- Hf₄InC₂As (P6̄m2, hexagonal), Inᵢ⁰, calculated in a cell of 32 atoms: DFT (PBEsol) electronic DOS in a window of about ±0.4 eV centered on the Fermi energy 0.275 states/eV per atom